MgAl (Cmcm) | r2SCAN | unsigned quadrupole coupling constant (QCC) of Al: 4.79 MHz | highest zero-field quadrupole resonance frequency of the Al nuclei: 1.41 MHz
CsMoO2F3 (Imma) | r2SCAN | unsigned quadrupole coupling constant (QCC) of Mo: 3.44 MHz | highest zero-field quadrupole resonance frequency of the Mo nuclei: 1.03 MHz | principal EFG component Vzz at the O site: 5.86 ×10²¹ V/m² | quadrupole asymmetry parameter for oxygen: 0.08 | unsigned quadrupole coupling constant (QCC) of O: 3.63 MHz | highest zero-field quadrupole resonance frequency of the O nuclei: 1.09 MHz
SrMg2Cu (Cmcm) | r2SCAN | unsigned quadrupole coupling constant (QCC) of Mg: 4.28 MHz | highest zero-field quadrupole resonance frequency of the Mg nuclei: 1.16 MHz | principal EFG component Vzz at the Cu site: 3.43 ×10²¹ V/m² | quadrupole asymmetry parameter for copper: 0.56 | unsigned quadrupole coupling constant (QCC) of Cu: 18.2 MHz | highest zero-field quadrupole resonance frequency of the Cu nuclei: 9.59 MHz
Cs2Bi2US6 (C2/m) | r2SCAN+rVV10 | unsigned quadrupole coupling constant (QCC) of Bi: 42.2 MHz | highest zero-field quadrupole resonance frequency of the Bi nuclei: 6.73 MHz
SrCa2MgBr8 (P2/m) | r2SCAN+rVV10 | unsigned quadrupole coupling constant (QCC) of Ca: 0.467 MHz | highest zero-field quadrupole resonance frequency of the Ca nuclei: 0.094 MHz | principal EFG component Vzz at the Mg site: 0.60 ×10²¹ V/m² | quadrupole asymmetry parameter for magnesium: 0.10 | unsigned quadrupole coupling constant (QCC) of Mg: 2.87 MHz | highest zero-field quadrupole resonance frequency of the Mg nuclei: 0.859 MHz
MnFe2I6Br2 (P-3) | r2SCAN+U+rVV10 | unsigned quadrupole coupling constant (QCC) of Br: 154 MHz | highest zero-field quadrupole resonance frequency of the Br nuclei: 77.1 MHz
MgZr2Ni9 (P4/mmm) | r2SCAN | unsigned quadrupole coupling constant (QCC) of Zr: 1.33 MHz | highest zero-field quadrupole resonance frequency of the Zr nuclei: 0.399 MHz
Ca2ZrWO6 (P21/c) | r2SCAN+U | unsigned quadrupole coupling constant (QCC) of Zr: 24.4 MHz | highest zero-field quadrupole resonance frequency of the Zr nuclei: 6.94 MHz | principal EFG component Vzz at the W site: -22.9 ×10²¹ V/m² | quadrupole asymmetry parameter for tungsten: 0.18
Ti2BiS (R-3m) | r2SCAN | unsigned quadrupole coupling constant (QCC) of Bi: 317 MHz | highest zero-field quadrupole resonance frequency of the Bi nuclei: 52.9 MHz | principal EFG component Vzz at the S site: -0.96 ×10²¹ V/m² | quadrupole asymmetry parameter for sulfur: 0.00 | unsigned quadrupole coupling constant (QCC) of S: 1.61 MHz | highest zero-field quadrupole resonance frequency of the S nuclei: 0.805 MHz
Ca2PtScO6 (P21/c) | r2SCAN | unsigned quadrupole coupling constant (QCC) of Sc: 3.65 MHz | highest zero-field quadrupole resonance frequency of the Sc nuclei: 0.731 MHz
C7H5Cl2NO (Cc) | r2SCAN+rVV10 | unsigned quadrupole coupling constant (QCC) of N: 2.77 MHz | highest zero-field quadrupole resonance frequency of the N nuclei: 2.54 MHz
ScMgSn (Pnma) | r2SCAN | unsigned quadrupole coupling constant (QCC) of Mg: 1.15 MHz | highest zero-field quadrupole resonance frequency of the Mg nuclei: 0.306 MHz | principal EFG component Vzz at the Sn site: 9.22 ×10²¹ V/m² | quadrupole asymmetry parameter for tin: 0.13
Sr2Rh4Sn3Bi (P-4m2) | r2SCAN | unsigned quadrupole coupling constant (QCC) of Bi: 364 MHz | highest zero-field quadrupole resonance frequency of the Bi nuclei: 60.7 MHz
ZrZnGe (Pnma) | r2SCAN | unsigned quadrupole coupling constant (QCC) of Zn: 8.60 MHz | highest zero-field quadrupole resonance frequency of the Zn nuclei: 2.53 MHz | principal EFG component Vzz at the Ge site: 8.59 ×10²¹ V/m² | quadrupole asymmetry parameter for germanium: 0.05 | unsigned quadrupole coupling constant (QCC) of Ge: 40.7 MHz | highest zero-field quadrupole resonance frequency of the Ge nuclei: 6.79 MHz
SrCuCmS3 (Cmcm) | r2SCAN | unsigned quadrupole coupling constant (QCC) of Cu: 7.23 MHz | highest zero-field quadrupole resonance frequency of the Cu nuclei: 4.01 MHz
SrRuO3 (C2/m) | r2SCAN | unsigned quadrupole coupling constant (QCC) of Ru: 95.3 MHz | highest zero-field quadrupole resonance frequency of the Ru nuclei: 27.9 MHz